First-principles data

Compound, Space group, Case, Functional, Work function [eV], expt.
(001)-oriented ThGa2 surface, P4/nmm, -, DFT (PBE), 2.97, -
LaMgSn, Pnma, (102) surface, DFT (r2SCAN), 3.01, -
alpha-Ta5Si3, I4/mcm, (211) surface, DFT (r2SCAN), 4.34, -
PrRhGe3, I4mm, (100) surface, DFT (r2SCAN), 4.08, -
(100)-oriented Zr2Ga3 surface, Fdd2, -, DFT (r2SCAN), 3.86, -
(0001)-oriented Li2BaTh3Ge4 surface, R-3m, -, DFT (r2SCAN), 1.53, -
(110)-oriented HfMoTc2 surface, Fm-3m, -, r2SCAN+rVV10, 4.59, -
(001)-oriented Sc2Os surface, I4/mmm, -, DFT (PBE), 3.31, -
(221)-oriented CeOs3 surface, Pm-3m, -, DFT (PBE), 3.93, -
maslovite (BiPtTe), -, (100) facet, DFT (r2SCAN), 4.41, -
Ta6CN2, P-31m, (0001) surface, DFT (r2SCAN), 4.80, -
Zr3Nb2Ga4, P63/mcm, (10-10) surface, DFT (r2SCAN), 4.74, -
(101)-oriented YScAu surface, Pnma, -, DFT (r2SCAN), 3.08, -
(112)-oriented BaMg2Si2 surface, I4/mmm, -, DFT (r2SCAN), 3.63, -
(110)-oriented MgCoGa2 surface, Pnma, spin-restricted, DFT (r2SCAN), 4.18, -
(111)-oriented CaPb3 surface, Pm-3m, -, r2SCAN+rVV10, 3.60, -
(001)-oriented CsY4In5 surface, P4/mmm, -, DFT (PBE), 1.80, -
RhOF, P21/c, (10-1) surface, DFT (r2SCAN), 5.76, -
HfGa2, I41/amd, (001) surface, DFT (r2SCAN), 3.95, -
(110)-oriented bcc tantalum surface, -, -, DFT (r2SCAN), 4.85, "work function 4.95 eV (bcc, single crystal, (110) face)"
(113)-oriented ZrIr5AuAl3 surface, P4/mmm, -, DFT (r2SCAN), 4.61, -
TmPtP, P-6m2, (11-22) surface, DFT (r2SCAN), 3.99, -
(001)-oriented La2RuIr surface, I4/mmm, -, r2SCAN+rVV10, 2.52, -
Pt11Bi, C2/m, (001) surface, r2SCAN+rVV10, 4.37, -